First-principles data

monoclinic CrKP2S3Se4 in C2, no. 5 | r2SCAN+rVV10 | average Bader charge of K: 0.86 e | average Bader charge of Cr: 1.32 e | average Bader charge of P: 0.97 e | average Bader charge of Se: -0.47 e | average Bader charge of S: -0.74 e
orthorhombic AlNi4Y in Cmmm, no. 65 | r²SCAN | shear modulus of elasticity: 73.1 GPa | elastic modulus (E): 189 GPa | ν: 0.29 | volumetric mass density: 7.02 g/cm^3 | modulus of hydrostatic compression: 151 GPa | universal elastic anisotropy index: 0.23
tetragonal AgBr4CoK in I-4, no. 82 | r2SCAN+U+rVV10 | shortest Co–Br bond length: 2.45 Å | shortest Ag–Br bond length: 2.68 Å | shortest K–Br bond length: 3.22 Å
orthorhombic B2Ni5O10Sn in Pnma, no. 62 | r2SCAN+U | effective hole mass parallel to b: 2.8 mₑ | effective mass of holes in the c direction: 2.9 mₑ | hole effective mass along the a axis: 18 mₑ
GaSbO3 in Pcca | r²SCAN | average Bader charge of Ga: 1.97 e | average Bader charge of Sb: 2.00 e | average Bader charge of O: -1.32 e
Y2MnPd9 in P4/mmm | r²SCAN | formation energy: -0.7 eV atom⁻¹
rhombohedral AgInSn2 in R3m, no. 160 | r²SCAN | imaginary dielectric function ε_2 (interband only) at 3 eV: 12 | imaginary dielectric function ε_2 (interband only) at 5 eV: 2.8
antiperovskite Fe3NPt | r2SCAN + SOC | local orbital moment on Fe for spin quantisation along the a axis: 0.061 μ_B | local orbital moment on Pt for spin quantisation along the a axis: 0.129 μ_B | local orbital moment on N for spin quantisation along the a axis: 0.003 μ_B